Simulation summary

crystal; system; method; remark; lowest principal value of the elastic dipole tensor for q = -1, E_F = E_VBM (positive = expansive) [eV]; middle eigenvalue of the elastic dipole tensor, charge state -1, E_F at the valence band maximum (positive for lattice expansion) [eV]; largest principal value of the elastic dipole tensor in charge state -1 with the Fermi level at the VBM (positive for lattice expansion) [eV]
corundum (Al2O3); Si-O pair (Si_Al–O_i), ground-state structure at each charge state q; DFT-HSE06; not checked against measurements; 0.0; 16.0; 20.5